r2SCAN ΔSCF on r2SCAN+rVV10 geometries gives a C atom (in C8H13Pt; bonded to H and 2 C, and to 2 Mo of the surface) of the adsorbed product of the step Pt(MeCp)Me3 → Pt(MeCp)Me2* + Me* on adsorbate-free Mo(110) (surface coverage 0.89 nm⁻²) (remark: not checked against measurements; the product may have lower forms) a core-level C 1s binding-energy shift (relative to C bonded to H, 2 C and Pt in gaseous Pt(MeCp)Me3, C-C 1.43 Å, C-Pt 2.33 Å, after adding the adsorbate-free surface's work function) of -1.25 eV, an initial-state part of the C 1s shift (relative to C bonded to H, 2 C and Pt in gaseous Pt(MeCp)Me3, C-C 1.43 Å, C-Pt 2.33 Å, after adding the adsorbate-free surface's work function) of 1.23 eV and a final-state (screening) part of the C 1s shift (relative to C bonded to H, 2 C and Pt in gaseous Pt(MeCp)Me3, C-C 1.43 Å, C-Pt 2.33 Å, after adding the adsorbate-free surface's work function) of -2.48 eV.